[OFR2] TaNi [P4/nmm], substitutional Mo on the Ta site (MoTa), site fraction 1/16 (remark: doubtful: it includes the strain energy of another functional's geometry): substitution energy E_sub = 0.7 eV